crystal & symmetry & case & functional & remark & result \\
\hline
Co3N & P6322 & - & WC & - & total magnetic moment per atom 0.66 μB per atom \\
CaLuGaSi & Amm2, No. 38 & using the CaLaGaSi cell parameters & DFT-LDA & doubtful & ⟨v$_{F}$⟩ 2.947 10⁵ m/s \\
BaCaSb & P4/nmm, No. 129 & - & DFT-LDA & doubtful: the average over energy may be far from the value at the Fermi level itself, and can even change the other way & near-Fermi-level density of states (DOS, window half-width ≈ 0.2 eV) 1.606 states/eV per atom \\
monoclinic AlNbO4 & C2/m & +1% biaxial strain in the (001) plane & DFT-LDA & - & energy relative to the unstrained structure 2.862 meV atom⁻¹; mean in-plane stress σ$_{∥}$ (positive = tensile) 3.938 GPa \\